* CdHg2STe2 (P3m1): PBEsol K_0 45 GPa
* LiCdH₂ (P4/mmm): MACE-MPA-0 (machine-learned potential) K_0 35 GPa
* ordered Zn₀.₅Hg₀.₅S (P4/mmm): PET-MAD-S 1.6 (machine-learned potential) K_0 83 GPa
* S (elemental sulfur) (P3₁21): PET-OMAD-S+D3(BJ) (machine-learned potential) (remark: doubtful: it relaxed to a cell whose proportions differ from the given one's by over 8%) K_0 28 GPa; vs measured: S (orthorhombic, Fddd): bulk modulus 7.7 GPa
* InGaNAs (R3m): PET-OMat-S (machine-learned potential) K_0 66 GPa
* Sc₂AlY₃N₆ (P2/m): PET-OMat-S (machine-learned potential) K_0 168 GPa
* HfTaNbN₃ (Cm): MACE-MPA-0 (machine-learned potential) K_0 321 GPa
* AgNi (P3m1): EAM (force field) K_0 116 GPa
* BaGaGeH (P3m1), on the lattice of SrGaGeH: MACE-MPA-0 (machine-learned potential) K_0 78 GPa
* Cd₃BeS₂Se₂ (Cmm2): PBEsol K_0 63 GPa
* Al3P3N8 (P-6): SevenNet-l3i5 (machine-learned potential) K_0 190 GPa
* ordered HgSe₀.₅Te₀.₅ (P3m1): MACE-MPA-0 (machine-learned potential) K_0 37 GPa